Simulation summary

formula; system; method; remark; result
subsurface interstitial N under the Si/Ti-terminated Ti5Si3(0001) surface; the most weakly bound atom of an adsorbed layer of 10.4 N atoms/nm² (5 per cell), with the others left on the surface, most stable site up to 2.15 Å deep; rev-vdW-DF2; metastable, as a structure with one of the layer's atoms under the surface lies lower; "vibrational wavenumber of N in the frozen host (lowest of its three modes) 493 1/cm; vibrational wavenumber of N in the frozen host (intermediate mode of three) 508 1/cm; largest of the three nitrogen vibration frequencies in the rigid-lattice approximation 525 1/cm"
additional N atom in a-Ta50C25N25; in one cell, at the highest saddle of the easiest endless path, with nearby atoms C 1.48, Ta 2.06, Ta 2.06, Ta 2.09 Å away; r2SCAN; "a learned potential made the glass; no mode is imaginary here, as the unstable one also moves the host"; "vibrational frequency ν_min of N (lowest of 3 modes, fixed host) 325 1/cm; frequency of the second-lowest of the three nitrogen vibrational modes with the host held fixed 674 1/cm; highest of the three local vibrational mode (LVM) frequencies of N in the frozen host 769 1/cm"
subsurface interstitial N under the Ni/Si-terminated NiSi(010) surface; axes b < a < c, 1.7 N atoms/nm², most stable site up to 2.15 Å deep; rev-vdW-DF2; "a host atom moved far off its site; metastable, as a structure with a displaced host atom lies lower"; "vibrational wavenumber of N in the frozen host (lowest of its three modes) 258 1/cm; vibrational wavenumber of N in the frozen host (intermediate mode of three) 423 1/cm; largest of the three nitrogen vibration frequencies in the rigid-lattice approximation 769 1/cm"
N/Nb(110) penetration TS; N areal density 1.6 × 10¹⁴ cm⁻², lowest-energy subsurface site no deeper than 2.15 Å ↔ lowest-energy site at 2.15–4.3 Å depth; rev-vdW-DF2; -; "frequency ν of the softer of the two N vibrations perpendicular to the diffusion path, host held fixed 521 1/cm; higher frequency of the two N modes orthogonal to the reaction coordinate in a rigid host 545 1/cm"
additional N atom in a-W2C; one amorphous cell, energetically most favourable site, W 1.99 Å, W 2.00 Å, W 2.01 Å, W 2.15 Å, W 2.22 Å nearby; r2SCAN; "a most stable site has a host atom moved to another place, and a lower one may have been missed; a learned potential made the glass"; "vibrational frequency ν_min of N (lowest of 3 modes, fixed host) 477 1/cm; frequency of the second-lowest of the three nitrogen vibrational modes with the host held fixed 596 1/cm; highest of the three local vibrational mode (LVM) frequencies of N in the frozen host 799 1/cm"